[r2SCAN] vacant O site near the interface of amorphous Al2O3 on bixbyite-phase In2O3(001), distance from interface 1 into the amorphous Al2O3: 5.2 Å (remark: one site in one model; one charge is only metastable; the defect moves or rebonds away from this site; a lower structure may be missing; the same calculation in HSE06 missed its lab check): ε(+2/0) relative to the valence band maximum of bixbyite In2O3 = 3.88 eV